Calculated properties

LDA run on ordered Sr1.5Ca0.5Mg (space group P4/mmm, no. 123) finished: density of states within about 0.2 eV of the Fermi energy = 0.996 states/eV per atom
r²SCAN run on TiSi3C4 (space group R3m), at 16 GPa finished: a-axis length = 3.057 angstrom, unit cell dimension c = 30.50 angstrom, ρ_calc = 3.635 g cm⁻³, mean nearest-neighbour (NN) spacing = 1.862 angstrom, smallest first-neighbour distance of titanium = 1.943 angstrom, d_max from Ti to its first coordination shell = 2.028 angstrom
HSE run on Y3MoO6 (space group R-3) (remark: doubtful: the run may have ended in a false, metastable or unconverged electronic or spin state) finished: calculated VBM–CBM gap = 1.00 eV
GGA-PBEsol run on CsSe2Y (space group P-3m1, no. 164) finished: low-frequency dielectric constant = 13.3
GGA-PBEsol run on tulameenite (CuFePt2) finished: density of states within about 0.2 eV of the Fermi energy = 0.629 states/eV per atom, mean magnitude of the group velocity on the Fermi surface = 5.126 10⁵ m/s, spin polarization ratio near the Fermi energy = -19.08 %, maximum local spin moment = 2.942 μB
r²SCAN run on Al2AsGa3N2P2 (space group Cm, no. 8) finished: average volume per atom = 16.4 Å³/atom
BEEF-vdW run on Br5LiNa2Tl2 (space group C2/m, no. 12) finished: calculated VBM–CBM gap = 3.38 eV
r²SCAN run on C4InScZr2 (space group Cmmm, no. 65) finished: λe-ph = 0.440, 300 K electron mean free path = 4.839 nm
PET-OMat-S (machine-learned potential) run on Mg2Na2SnTe4 (space group C2/m, no. 12) (remark: without LO-TO splitting) finished: highest phonon wavenumber at q = 0 (without LO–TO splitting) = 291 cm⁻¹
MACE-MPA-0 (machine-learned potential) run on LaNi2Ti (space group Amm2, no. 38) (remark: doubtful: it relaxed to a cell whose proportions differ from the given one's by over 8%) finished: lowest ω_opt(Γ) (< 0 if imaginary) = 68.92 cm⁻¹
rVV10 run on S2V (space group P63mc, no. 186) finished: density of states within about 0.2 eV of the Fermi energy = 0.577 states/eV per atom, spin polarization ratio near the Fermi energy = 3.49 %, maximum local spin moment = 0.527 μB
rVV10 run on Br2PtS (space group P21/m, no. 11), +2% biaxial strain in the (100) plane, other dimensions held (remark: without LO-TO splitting) finished: highest phonon wavenumber at q = 0 (without LO–TO splitting) = 353 cm⁻¹
PET-OMat-S (machine-learned potential) run on Sr2Cu2GeSi (space group P4mm) (remark: without LO-TO splitting) finished: highest phonon wavenumber at q = 0 (without LO–TO splitting) = 255 cm⁻¹
SevenNet-0 (machine-learned potential) run on Ba2BrClH2O2 (space group P3m1, no. 156), on the lattice of Sr2H2O2ClBr finished: lowest ω_opt(Γ) (< 0 if imaginary) = 31.94 cm⁻¹
v2-sregTM run on Ag2BaGeS4 (space group I222, no. 23) finished: calculated Eg^dir = 0.996 eV
GGA-PBEsol run on AsIn5P2Sb2 (space group I-4m2, no. 119) finished: G_VRH = 24.72 GPa, Young's modulus (Voigt–Reuss–Hill average) = 64.21 GPa, C11 = 91.63 GPa, C12 = 26.97 GPa, C13 = 42.05 GPa, C33 = 73.59 GPa